Computed values

hydroxylated hexagonal La2O3(0001), with 10.0 OH per nm², surface O atom (bonded to 2 H and 2 La; donating 2 H bonds to O; 0.3 Å above the adsorbate-free surface's top heavy atom) beside reacted HBr (split into Br (on La) and H (on O)), coverage 0.83 per nm² / r²SCAN on r²SCAN+rVV10 geometries (remark: one of several forms of this termination; the surface is metastable, as it has a lower form; other products may be lower) / O Bader charge (ground state): -1.37 e
monoclinic gallium sesquioxide, titanium–vacancy complex (Ti_Ga–V_Ga), charge -2, on the Ga site with 4 O at 1.84 to 1.87 Å, atom: O with 3 Ga at 1.89 to 1.94 Å, 2.0 Å from the defect / r²SCAN / net Bader charge on O in the ground state: -1.27 e / change in O Bader charge relative to the perfect crystal: 0.04 e
bare monoclinic HfO2(001), surface O atom (bonded to 2 Hf, and to Al of the adsorbate; 0.1 Å above the adsorbate-free surface's top heavy atom; one of 2 alike) beside reacted AlMe2(OiPr) (split into C4H10AlO (on Hf and O) and CH3 (on Hf)), coverage 0.95 per nm² / r²SCAN on r²SCAN+rVV10 geometries (remark: the surface is metastable, as it has a lower form; other products may be lower) / O Bader charge (ground state): -1.46 e / Bader charge on O in the core-hole state, including the charge of the hole: -0.86 e / initial-state O 1s CLS range over like atoms (max − min): 0.17 eV
OH-terminated m-ZrO2(-111) (4.5 bridging OH nm⁻²), surface O atom (bonded to H and Zr, and to Si of the adsorbate; 0.9 Å above the adsorbate-free surface's top heavy atom) beside intact adsorbed Si(nPr)Cl3, adsorption density 0.75 nm⁻² / r²SCAN on r²SCAN+rVV10 geometries (remark: partly dissociated, with a bond stretched by over 18%; at best metastable, as a reacted form is lower; a bond of the surface opens) / O Bader charge (ground state): -1.42 e / Bader charge on O in the core-hole state, including the charge of the hole: -0.87 e